indium(III) phosphide (F-43m, cubic), As_In at the (110) APB, with an in-plane translation away from the ideal structure, q = 0 by DFT (r2SCAN) (remark: not checked against measurements) → E_seg at the site nearest the fault plane, negative for binding -0.609 eV
aluminium (Fm-3m, cubic), Au substituting for Al at the (111) coherent twin boundary by RPBE on rescaled r2SCAN geometries (VASP) (remark: not checked against measurements) → E_seg at the site nearest the fault plane, negative for binding -0.019 eV
Rh (Fm-3m), Ir on Rh's site at the top of the slip by 1/6[11-2] on (111) by DFT (r2SCAN) (remark: not checked against measurements) → E_seg at the site nearest the fault plane, negative for binding 0.052 eV, ΔE_seg (most favorable site near the fault, negative = segregation favored) -0.009 eV, Δγ per 1% of sites (dilute random solution estimate) 1.9 mJ/m²
carborundum (P63mc, hexagonal), substitutional Tl on the Si site at the (4,1) stacking fault on the (0001) plane, 4H polytype, Zhdanov symbol read towards the Si-terminated face, charge state q = -1 by PBEsol on rescaled r2SCAN geometries (VASP) (remark: not checked against measurements; uncertain by about 0.005 eV from the potential step across the fault) → segregation energy (on the site nearest the fault plane, negative if bound, from the bulk's hexagonal site, from the side of the polar fault on which the guest's energy is lower) 0.012 eV, segregation energy (on the lowest site near the fault, negative if bound, from the bulk's hexagonal site, from the side of the polar fault on which the guest's energy is lower) -0.070 eV
gold (Fm-3m, cubic), B in an interstitial site at the intrinsic (111) stacking fault by RPBE on rescaled r2SCAN geometries (VASP) (remark: not checked against measurements) → E_seg at the most favorable fault site, negative for attraction to the fault -0.278 eV
iridium (Fm-3m, cubic), H in an interstitial site at the intrinsic (111) stacking fault by DFT (r2SCAN) (remark: not checked against measurements) → E_seg at the most favorable fault site, negative for attraction to the fault -0.018 eV
Ge (Fd-3m), interstitial Ni at the intrinsic stacking fault on (111), charge 0 by PBEsol on rescaled r2SCAN geometries (VASP) (remark: not checked against measurements) → E_seg at the most favorable fault site, negative for attraction to the fault -0.203 eV
aluminium nitride (P63mc, hexagonal), In substituting for Al at the I1 intrinsic stacking fault on (0001), charge state 0 by HSE06 on r2SCAN geometries (remark: not checked against measurements) → E_seg at the site nearest the fault plane, negative for binding -0.085 eV, ΔE_seg (most favorable site near the fault, negative = segregation favored) -0.103 eV
molybdenum (Im-3m, cubic), tellurium on the molybdenum sublattice at the γus configuration for (112) slip by 1/2[11-1] by DFT (r2SCAN) (remark: not checked against measurements) → E_seg at the site nearest the fault plane, negative for binding -1.208 eV
scandium trialuminide (Pm-3m, cubic), Co_Al at the (111) APB, fault vector 1/2[1-10] by PBEsol on r2SCAN geometries (remark: not checked against measurements; this method finds another magnetic state) → E_seg at the site nearest the fault plane, negative for binding 0.216 eV, ΔE_seg (most favorable site near the fault, negative = segregation favored) -0.028 eV
substitutional O on the Ni site 0.7 Å below the Ni-terminated δ-Ni2Si(100) surface, off-site relaxation of O, indices for a cell with b < a < c by BEEF-vdW on rescaled rev-vdW-DF2 geometries (remark: the same calculation in rev-vdW-DF2 missed its lab check on pure metals) → E_seg (vs. equivalent site 3.8 Å deep, negative when this site is preferred) -1.89 eV
GaN (F-43m), Mg on Ga's site at the intrinsic stacking fault on (111), charge -1 by HSE06 on r2SCAN geometries (remark: not checked against measurements) → dopant segregation energy at the site closest to the fault plane, taken from the side of the polar fault with the lower dopant energy, negative values meaning segregation is favored 0.049 eV, dopant segregation energy at the most favorable site near the fault, taken from the side of the polar fault with the lower dopant energy, negative values meaning segregation is favored -0.014 eV
GaAs (F-43m), Sn on Ga's site at the intrinsic stacking fault on (111), charge +1 by PBEsol on rescaled r2SCAN geometries (VASP) (remark: not checked against measurements; uncertain by about 0.005 eV from the potential step across the fault) → dopant segregation energy at the site closest to the fault plane, taken from the side of the polar fault with the lower dopant energy, negative values meaning segregation is favored -0.035 eV
Al_Co defect 0.1 Å beneath the Co/Si-terminated (100) surface of CoSi by rev-vdW-DF2 (remark: this method missed its lab check on pure metals) → E_seg (vs. equivalent site 4.3 Å deep, negative when this site is preferred) -1.33 eV
wolfram (Im-3m, cubic), silicon on the tungsten sublattice at the γus configuration for (110) slip by 1/2[1-11] by RPBE on r2SCAN geometries (remark: not checked against measurements) → E_seg at the site nearest the fault plane, negative for binding -0.807 eV
ruthenium metal (P63/mmc, hexagonal), Re substituting for Ru at the I1 intrinsic stacking fault on (0001) by DFT (r2SCAN) (remark: not checked against measurements; the reference site may not be converged) → E_seg at the site nearest the fault plane, negative for binding 0.019 eV, ΔE_seg (most favorable site near the fault, negative = segregation favored) -0.026 eV
indium(III) nitride (P63mc, hexagonal), substitutional Sn solute on the N site at the (0001) deformation fault (I2), charge state -1 by DFT (r2SCAN) (remark: not checked against measurements) → dopant segregation energy at the site closest to the fault plane, taken from the side of the polar fault with the lower dopant energy, negative values meaning segregation is favored -0.150 eV
Hf-doped Ti(0001) (one substitutional Hf in the topmost layer) by rev-vdW-DF2 (remark: this method missed its lab check on pure metals; magnetic, but relaxed without spin; reference state: magnetic, but relaxed without spin) → E_seg (vs. equivalent site 4.5 Å deep, negative when this site is preferred) -0.11 eV
Sb in place of one Rh atom 0.8 Å below the Si-terminated MnP-type RhSi(011) surface, axes b < a < c, Sb relaxes off the site by r2SCAN+rVV10 on rescaled rev-vdW-DF2 geometries (remark: the same calculation in rev-vdW-DF2 missed its lab check on pure metals; reference state: a whole plane shifted sideways, so it may depend on the slab's size; reference state: metastable, as a structure with a displaced host atom lies lower) → E_seg (vs. equivalent site 3.3 Å deep, negative when this site is preferred) -2.00 eV
InAs (F-43m), Al on In's site at the antiphase boundary on (110), after sliding sideways from the ideal structure, charge 0 by PBEsol on r2SCAN geometries (remark: not checked against measurements; the reference site may not be converged) → E_seg at the site nearest the fault plane, negative for binding 0.191 eV, ΔE_seg (most favorable site near the fault, negative = segregation favored) 0.052 eV
ruthenium monoaluminide (Pm-3m, cubic), Mn_Al at the (112) APB, shift vector 1/2[11-1], laterally offset from the ideal fault structure by DFT (r2SCAN) (remark: not checked against measurements) → E_seg at the site nearest the fault plane, negative for binding -0.208 eV
copper (Fm-3m, cubic), V substituting for Cu at an intrinsic stacking fault (ISF) on (111) by PBEsol on r2SCAN geometries (remark: not checked against measurements) → E_seg at the site nearest the fault plane, negative for binding 0.027 eV, ΔE_seg (most favorable site near the fault, negative = segregation favored) -0.011 eV
tungsten silicide (I4/mmm, tetragonal), Ga replacing Si at a stacking fault with (110) fault plane, fault vector 1/4[1-11] by RPBE on r2SCAN geometries (remark: not checked against measurements) → E_seg at the site nearest the fault plane, negative for binding -0.132 eV
zinc(II) oxide (P63mc, hexagonal), interstitial lithium atom at an I₁-type stacking fault on (0001), charge state +1 by HSE06 on r2SCAN geometries (remark: not checked against measurements) → minimum segregation energy over sites in the planar fault, for the side of the polar fault on which the defect has the lower energy, negative if bound to the fault -0.278 eV
zinc(II) selenide (F-43m, cubic), Cd substituting for Zn at the (111) coherent twin boundary, rotation twin, q = 0 by PBEsol on r2SCAN geometries (remark: not checked against measurements) → E_seg at the site nearest the fault plane, negative for binding -0.013 eV
Ta (Im-3m), Fe on Ta's site at the coherent twin boundary on (112), after sliding sideways from the ideal structure by DFT (r2SCAN) (remark: not checked against measurements) → E_seg at the site nearest the fault plane, negative for binding 0.088 eV, ΔE_seg (most favorable site near the fault, negative = segregation favored) -0.023 eV
F in place of one Ti atom 2.2 Å below the TiN(100) surface, F relaxes off the site by rev-vdW-DF2 (remark: this method missed its lab check on pure metals; metastable, as a structure with a displaced host atom lies lower; reference state: run without spin, though it may be magnetic) → E_seg (vs. equivalent site 4.2 Å deep, negative when this site is preferred) -0.80 eV
Si (Fd-3m), O on Si's site at the intrinsic stacking fault on (111), charge 0 by HSE06 on r2SCAN geometries (VASP) (remark: not checked against measurements) → E_seg at the site nearest the fault plane, negative for binding -0.033 eV
Pt (Fm-3m), Ta on Pt's site at the coherent twin boundary on (111) by RPBE on r2SCAN geometries (remark: not checked against measurements; the reference site may not be converged) → E_seg at the site nearest the fault plane, negative for binding -0.038 eV, ΔE_seg (most favorable site near the fault, negative = segregation favored) -0.046 eV